First-principles data

[DFT (r2SCAN)] 1.5×10²¹ cm⁻³ Tl-doped Si3Ge (P-4m2 host, Ge-site dopant fraction 12.5%), ordered alloy, periodic array of neutral dopants, at the undoped r2SCAN lattice, no spin-orbit coupling (remark: not checked against measurements): unfolded-band spectral weight at k_F = 61 %, site-projected band weight on Tl (Fermi surface) = 13 %, wavefunction weight of the undoped band on the replaced atom at k_F = 4.2 %
[LAK on r²SCAN geometries] F-43m 3C-SiC with Se impurities filling 3.12% of the C sites (N_Se = 1.5×10²¹ cm⁻³), periodic array of neutral dopants, at the undoped r2SCAN lattice, no spin-orbit coupling (remark: not checked against measurements): unfolded-band spectral weight at k_F = 55 %, site-projected band weight on Se (Fermi surface) = 4.2 %, wavefunction weight of the undoped band on the replaced atom at k_F = 0.9 %